{"formula": "amorphous multicomponent oxide with In, Ga and Zn cations in a mole ratio of 2:3:1", "case": "O atom (bonded to 4 In at 2.14 to 2.36 Å), quenched, defect-free, sample ID 4", "xc": "LAK on r²SCAN geometries", "remark": "such values missed their lab check; a learned potential made the glass; the sign means little, as η is near 1", "quadrupole coupling C_Q of ¹⁷O [MHz]": 2.32}
{"formula": "4H-silicon carbide", "case": "Mg substituting for Si complexed with vanadium substituting for Si, 4H polytype, charge 0, spin 1/2, on the hexagonal site of Si and the quasi-cubic site of Si, about C1 symmetry, nucleus: C with 3 Si at 1.85 to 1.86 Å and 1 Mg at 2.16 Å, with the most spin", "xc": "HSE06", "isotropic ¹³C hyperfine coupling a [MHz]": 41.5, "axial ¹³C hyperfine coupling b (A∥ = a + 2b) [MHz]": 45.0, "net spin on the atom (in its Voronoi cell) [electrons]": 0.471, "net s spin on the atom (in its PAW sphere) [electrons]": 0.014, "net p spin on the atom (in its PAW sphere) [electrons]": 0.253}
{"formula": "amorphous In-Ga-Zn oxide (In:Ga:Zn = 3:2:1)", "case": "O atom (bonded to 3 In and 1 Ga; 2.70 Å from the defect) at an O vacancy with one H 3.5 Å away (charge -1; as H on metal; the missing O was bonded to 1 Ga and 3 Zn; the metals nearest to the vacant site are Zn at 1.5 Å, Ga at 1.7 Å, Zn at 2.0 Å, In at 3.3 Å and Ga at 3.5 Å)", "xc": "HSE06 on r²SCAN geometries", "remark": "such values missed their lab check; a learned potential made the glass; metals trap two of the electrons, and in HSE06 such forms are almost never as stable as charge +1", "quadrupole coupling C_Q of ¹⁷O [MHz]": 3.13}
{"formula": "pristine (0001) facet of hexagonal-phase La2O3", "case": "surface O atom (bonded to 4 La; 0.9 Å below the adsorbate-free surface's top heavy atom) beside reacted SiMe3Cl (split into C3H9Si (on O) and Cl (on La)), adsorbate coverage of 0.83 per nm²", "xc": "HSE06 ΔSCF on r²SCAN+rVV10 geometries", "remark": "its lab check passed, but had no case like this; the substrate's O line converged slowly; other products may be lower; a little less sure, as it converged slowly", "core-level O 1s binding-energy shift (relative to the substrate's own line) [eV]": -0.07}
{"formula": "a 2-atom Nb cluster on bare Si(100), with buckled dimers (p(2×2))", "case": "lowest form found, unreacted with the surface", "xc": "PBEsol", "remark": "the same calculation in r2SCAN+rVV10 missed its lab check; may include a change of the surface itself; the intact adatom is only metastable; rests on an intact structure that is metastable against reacting with the surface", "binding energy per atom against isolated adatoms (positive if bound) [eV]": -0.22, "energy to detach one atom as an isolated adatom [eV]": -0.45}
{"formula": "Al4Sb3As", "sg": "P-43m, cubic", "case": "Zn_i, ordered alloy", "xc": "DD-RSH-CAM", "remark": "a further charge may be stable; a charge may not be stable; a lower state may be missing; this method missed its lab check", "highest stable charge [e]": 2}
{"formula": "monoclinic HfO2(-111) fluorinated to 18.3 F atoms/nm²", "case": "surface F atom (bonded to 2 Hf; 0.3 Å below the adsorbate-free surface's top heavy atom; one of 3 alike) beside intact adsorbed Ta(NMe2)5, adsorbate coverage of 0.76 per nm²", "xc": "r²SCAN on r²SCAN+rVV10 geometries", "remark": "the surface is metastable, as it has a lower form; a bond of the surface opens", "Bader charge of F (ground state) [e]": -0.74, "Bader charge of F (with the core hole, counting its charge) [e]": -0.01, "range of the initial-state F 1s shifts over the like atoms (highest less lowest) [eV]": 0.12}
{"formula": "rhombohedral perovskite lanthanum aluminum oxide", "case": "Co_Al, μ_tot(q = 0) = 0 μB, μ_tot(q = -1) = 1 μB, q = -1 in a metastable atomic configuration", "xc": "HISS + one-dimensional multiphonon theory with HSE06 coupling", "remark": "a lower electronic state was found; a real capture probably passes through an excited state; from an extrapolated curve; such values missed their lab check badly, and real capture can be far faster", "direct multiphonon capture cross-section at 300 K (electron capture at charge 0) [cm²]": 1.3e-18}